First-principles data

- skutterudite iridium triphosphide in Im-3, Sn dopant on a P site, sublattice concentration 1/24: DFT-PBEsol calculated energy gap between occupied and unoccupied states 0.000 eV
- ordered HgS0.4Te0.6 in F222, I dopant on a Te site (site 1 of 2), sublattice concentration 1/9: DFT-r2SCAN energy of substitution 0.06 eV
- Mg3SiO in Imma: DFT-HSE06 (remark: doubtful: it includes the strain energy of another functional's geometry) enthalpy of formation -1.06 eV atom⁻¹
- L12 Cu3Au(311) slab in Pm-3m, 4.5-Å-thick slab: r2SCAN+SOC (remark: doubtful: it includes the strain energy of another functional's geometry) specific surface energy 1.56 J/m2
- ZnRaPF(101) slab in P4/nmm, 7.6-Å-thick slab: r2SCAN+D4 specific surface energy 0.66 J/m2
- GdWO4Cl in C2/m: HLE17 largest atomic spin magnetic moment 6.653 Bohr magnetons
- beta-Nb2C in P-31m, Rh substituting for Nb, 1 in 18: r2SCAN-L (remark: doubtful: it includes the strain energy of another functional's geometry) energy of substitution 1.05 eV
- ZrHfSeTe3 in Cm, freestanding sheet, 1L: SCAN+rVV10 (remark: doubtful: it includes the strain energy of another functional's geometry) enthalpy of formation -0.98 eV atom⁻¹
- Al12WNb2Ti in Cmm2, neutral antisite Nb on the Al sublattice (next to 8 Al, 1 Nb, 1 Ti and 2 W), 48 atoms/cell: BEEF-vdW N(E) within ~0.4 eV of E_F 0.277 states/eV per atom
- TaCs2Br2I4 in C2/m, Ba dopant on a Cs site, sublattice concentration 1/8: DFT-PBEsol N(E) within ~0.4 eV of E_F 0.734 states/eV per atom
- Hf4NbC2N3 in Cm, Cl substituting for C (site 1 of 2), 1 in 6: DFT-HSE06 N(E) within ~0.4 eV of E_F 0.251 states/eV per atom
- K2CaSn2S4 in C2/m, (100) surface, 6.5 Å film: TM calculated minimum direct band gap 1.751 eV
- Nb3N in Pnma: DFT-HSE06 (remark: doubtful: it includes the strain energy of another functional's geometry) enthalpy of formation -0.73 eV atom⁻¹
- ordered Ge1.5Si1.5C in Pmm2: DFT-PBEsol N(E) within ~0.4 eV of E_F 0.101 states/eV per atom
- CoGe2 (cobalt digermanide) in I4/mcm, (101) surface, 5.6-Å-thick slab: BLYP (remark: doubtful: it includes the strain energy of another functional's geometry) specific surface energy 0.39 J/m2
- H3Sn2PCO3Cl2 in P-1, Ge dopant on a P site, sublattice concentration 1/4: rVV10 lattice parameter along the a axis 4.668 Å, unit cell dimension b 6.223 Å, cell length c 13.61 Å, mean distance between the dopant and its 3 nearest neighbours 1.816 Å, change in average atomic volume 1.030 %
- Ni6RhW in I4/mmm: DFT-HSE06 N(E) within ~0.2 eV of E_F 0.357 states/eV per atom, spin polarisation near the Fermi level -13.11 %, largest atomic spin magnetic moment 0.962 Bohr magnetons
- ZrCa2O4 in Pbam: MACE-MPA-0 (machine-learned potential) enthalpy of formation -3.32 eV atom⁻¹
- Sn4Ir4In2Ba(001) slab in I-42m, 9.6-Å-thick slab: DFT-r2SCAN specific surface energy 1.30 J/m2
- NiPt2Fe in P4mm, neutral missing Fe atom, 32 atoms/cell: PBEsol+DMFT long-time d-shell moment in the paramagnet (maximum over sites) 2.590 Bohr magnetons, largest instantaneous d-shell moment m_inst 2.810 Bohr magnetons
- LiFrPo in P4/nmm, Pt dopant on a Li site, sublattice concentration 1/8: DFT-HSE06 calculated max. energy gap near E_F 0.748 eV, calculated energy gap between occupied and unoccupied states 0.748 eV, net spin magnetization integrated over the cell 1 Bohr magnetons, largest atomic spin magnetic moment 0.506 Bohr magnetons
- Sn5O6 in P21/c, N dopant on an O site (site 3 of 3), 4.17% N doping: r2SCAN+rVV10 lattice parameter along the a axis 13.34 Å, unit cell dimension b 4.822 Å, cell length c 5.818 Å, mean distance between the dopant and its 3 nearest neighbours 2.063 Å, change in average atomic volume -1.220 %
- Ga2PdIrLa(100) slab in P4/nmm, 8.5-Å-thick slab: DFT-r2SCAN vacuum work function 3.79 eV
- ordered Mg3Ga0.5Al0.5 in P4/mmm, neutral antisite Ga on the Al sublattice, 64 atoms/cell: DFT-PBEsol (remark: doubtful) N(E) within ~0.4 eV of E_F 0.378 states/eV per atom